Computed values

Ga6 N1 Ta10 in P-31m, trigonal, Ge_Ga defect, 1 in every 12 substituted by PBEsol -> substitution energy -0.4 eV
Cd1 Mg6 S8 Zn1 in P4/mmm, tetragonal, Bi_S defect (next to 6 Mg), 1 in every 16 substituted by LDA (remark: doubtful: it includes the strain energy of another functional's geometry) -> substitution energy 4.9 eV
Hf3 Si2 in P4/mbm, tetragonal, Ga_Hf defect (4-fold site), 1 in every 18 substituted by r2SCAN -> substitution energy 1.5 eV
indium monobismuthide in P4/nmm, tetragonal, Te_In defect, 1 in every 16 substituted by HSE06 (remark: doubtful) -> substitution energy 0.7 eV
MoAl5 in R-3c, In substituting for Mo, 1 in 8 by r2SCAN -> substitution energy 4.0 eV
Au2 Cu1 In2 Sn1 in P-4m2, tetragonal, Cd_In defect (4-fold site), 1 in every 8 substituted by HSE06 (remark: doubtful: it includes the strain energy of another functional's geometry) -> substitution energy 0.3 eV
C1 Hf2 Tl1 in P63/mmc, hexagonal, Sn_Tl defect, 1 in every 8 substituted by PET-MAD-S 1.6 (machine-learned potential) -> substitution energy -0.5 eV
Al2O3 in Pbcn, In substituting for Al, 1 in 16 by SG4 (remark: doubtful: the cell isn't fully relaxed) -> substitution energy 4.3 eV